Computed values

DFT (PBEsol) predicts that neutral $\mathrm{Ni_{Cu}}$ in CuHfInNi [P-3m1, no. 164] (32-atom cell) has a density of states within about 0.4 eV of the Fermi level of 0.538 states/eV per atom.